r²SCAN+SOC gives Li incorporated on the Au sublattice in rhombohedral AuCu2Y4Zn [R-3m, No. 166] (1/4 substitution) a density of states within about 0.4 eV of the Fermi level of 0.661 states/eV per atom.